Calculated properties

At the LAK on r²SCAN geometries level, an O atom (bonded to 3 Ga; 2.78 Å from the defect) at interstitial H (charge -1; as a hydroxyl; nearest metals Ga at 2.4 Å, Ga at 2.4 Å, Zn at 2.6 Å, Zn at 3.1 Å and Zn at 3.1 Å) in InGaZnO4 in the amorphous phase (remark: such values missed their lab check; a learned potential made the glass; metals trap two of the electrons, and in HSE06 such forms are almost never as stable as charge +1; includes a lasting rearrangement of the glass) shows a quadrupole coupling C_Q of ¹⁷O of 5.92 MHz.